With r2SCAN, we obtain for Ag₃RhHfO₅ (C2/m) a volume per atom of 14.7 Å³ per atom.
With r2SCAN, we obtain for Ti2Co3Si (P63/mmc) a volume per atom of 12.1 Å³ per atom.
With r2SCAN, we obtain for Cu₈Bi (P3̄) a volume per atom of 14.3 Å³ per atom.
Calculations on Cu₂MnSnO₄ (P2/m) with r2SCAN+U yield a volume per atom of 13.0 Å³ per atom.